PbZn3Se2Te2 in Amm2 was studied in DFT-PBEsol, where its S-wave velocity of the polycrystalline material equals 1.732 km s⁻¹ and its Debye temperature derived from elastic moduli equals 191.7 K.
Within DFT-HSE06, CsYIn2Br3Cl3 in P1 is found to have a S-wave velocity of the polycrystalline material of 0.788 km s⁻¹ and a Debye temperature derived from elastic moduli of 77.00 K.
Within PET-OMAD-S (machine-learned potential), TiVRu2 in P4/mmm is found to have a S-wave velocity of the polycrystalline material of 3.210 km s⁻¹ and a Debye temperature derived from elastic moduli of 448.3 K.
ordered In0.5Al0.25Ga0.25S0.5Te0.5 in Pm was studied in DFT-PBEsol, where its S-wave velocity of the polycrystalline material equals 1.906 km s⁻¹, its Debye temperature derived from elastic moduli equals 214.4 K and its orientationally averaged effective hole mass (harmonic average) equals 0.639 m0.
Mo3Ag in Cmmm was studied in DFT-r2SCAN, where its S-wave velocity of the polycrystalline material equals 2.469 km s⁻¹ and its Debye temperature derived from elastic moduli equals 328.3 K.
GaPO2S2 in P1 was studied in DFT-PBEsol, where its S-wave velocity of the polycrystalline material equals 2.536 km s⁻¹ and its Debye temperature derived from elastic moduli equals 313.5 K.
Rb2SiSe3 in P-1 was studied in DFT-PBEsol, where its S-wave velocity of the polycrystalline material equals 1.199 km s⁻¹ and its Debye temperature derived from elastic moduli equals 125.0 K.
VAuAl in P63/mmc was studied in DFT-HSE06 (remark: not the ground state), where its S-wave velocity of the polycrystalline material equals 2.617 km s⁻¹ and its Debye temperature derived from elastic moduli equals 344.2 K.
LiSrBi in P63/mmc was studied in DFT-PBEsol, where its S-wave velocity of the polycrystalline material equals 2.122 km s⁻¹ and its Debye temperature derived from elastic moduli equals 227.6 K.
BaYZn3Ag in Cc was studied in PET-OMat-S (machine-learned potential), where its S-wave velocity of the polycrystalline material equals 1.796 km s⁻¹ and its Debye temperature derived from elastic moduli equals 205.2 K.
ordered InP0.8As0.2 in I-4m2 was studied in DFT-PBEsol, where its S-wave velocity of the polycrystalline material equals 2.504 km s⁻¹ and its Debye temperature derived from elastic moduli equals 281.1 K.
Cd2Zn4S2TeSe3 in C2 was studied in DFT-PBEsol, where its S-wave velocity of the polycrystalline material equals 2.115 km s⁻¹ and its Debye temperature derived from elastic moduli equals 244.8 K.
Si3GeO8 in C2 was studied in PET-OMAD-S (machine-learned potential), where its S-wave velocity of the polycrystalline material equals 3.535 km s⁻¹ and its Debye temperature derived from elastic moduli equals 460.9 K.
Within DFT-r2SCAN, ScInNb2O8 in P2 is found to have a S-wave velocity of the polycrystalline material of 3.525 km s⁻¹ and a Debye temperature derived from elastic moduli of 515.4 K.
BeCdSn2Sb2As2 in Fmm2 was studied in MACE-MPA-0 (machine-learned potential), where its S-wave velocity of the polycrystalline material equals 1.806 km s⁻¹ and its Debye temperature derived from elastic moduli equals 197.5 K.
Within PET-MAD-S 1.6 (machine-learned potential), La2Pt4ZnAg3 in C222 is found to have a S-wave velocity of the polycrystalline material of 1.467 km s⁻¹ and a Debye temperature derived from elastic moduli of 180.6 K.